{"compound": "[MnO4]⁻ in aqueous solution", "system": "tetrahedral, S = 0", "method": "B3LYP-D4/C-PCM with 12 explicit outer waters", "⟨r(Mn–O_oxo)⟩ [angstrom]": 1.595, "average number of H-bonds donated to outer-shell waters": 0.0, "average number of hydrogen bonds accepted from outer-sphere water molecules": 4}